α-cristobalite SiO2(101) with 4.9 single silanols per nm², surface O atom (bonded to Si, and to Mg of the adsorbate; 0.3 Å below the adsorbate-free surface's top heavy atom) beside the adsorbed product of the step O-Mg(C5H5)* + NH3 → O-Mg(NH2)* + CpH (earlier: MgCp2 binds at O-H and loses Cp as CpH), coverage 0.61 per nm²
functional: HSE06 ΔSCF on r2SCAN+rVV10 geometries
remark: its lab check passed, but had no case like this; the product may have lower forms
O 1s binding energy (referenced to the vacuum level of the adsorbate-free surface, calibrated to one measured line): 536.31 eV
EB(O 1s) − EB(substrate O 1s): -1.64 eV

hydroxyl-terminated α-Al2O3(0001) at a bridging OH coverage of 15.3 nm⁻², surface O atom (bonded to H and Al, and to Al of the adsorbate; donating 2 H bonds to O; 0.2 Å above the adsorbate-free surface's top heavy atom) beside the adsorbed product of the step O-H* + O-AlMe(OiPr)* → (O)2Al(OiPr)* + CH4 (earlier: AlMe2(OiPr) monomer binds at O-H and loses Me as CH4), surface concentration Γ = 0.73 nm⁻²
functional: PBEsol ΔSCF on r2SCAN+rVV10 geometries
remark: its lab check passed, but had no case like this; the product may have lower forms
O 1s binding energy (referenced to the vacuum level of the adsorbate-free surface, calibrated to one measured line): 536.29 eV
EB(O 1s) − EB(substrate O 1s): 1.95 eV

amino-functionalized (001) facet of monoclinic-phase HfO2, carrying 3.8 NH2 bridges and 3.8 OH bridges per nm², surface O atom (bonded to H and 2 Hf; donating an H bond to O; 0.9 Å below the surface's top heavy atom; one of 4 alike)
functional: HSE06 ΔSCF on r2SCAN+rVV10 geometries
remark: its lab check passed, but had no case like this; the surface is metastable, as it has a lower form
O 1s core-electron binding energy (CEBE) relative to vacuum after calibration to a single measured line: 535.72 eV
EB(O 1s) − EB(substrate O 1s): 1.02 eV